Crystal, Symmetry, System, Method, Remark, "Slope of the formation energy with tensile biaxial strain in the (001) plane (charge -2, Fermi level at the valence band top) [meV/%]", "Slope of the formation energy with tensile strain under uniaxial stress along [100] (charge -2, Fermi level at the valence band top) [meV/%]"
monoclinic hafnium oxide, "P2_1/c, No. 14", "pair made of silicon replacing hafnium and scandium replacing hafnium, minimum-energy configuration at every charge state", HSE, the supercell may bias an open shell's anisotropy; not checked against measurements, -87, -120